Computed values

SnPbNa₂F₆ (No. 146) was studied in r²SCAN, where its electron density of states mass equals 1.6 m_e, its effective density of conduction states at 300 K equals 4.9e+19 per cm³, its distance to the next conduction band equals 0.57 eV, its hole mass equals 4.0 m_e, its hole density of states mass equals 11 m_e and its effective density of valence states at 300 K equals 9e+20 per cm³.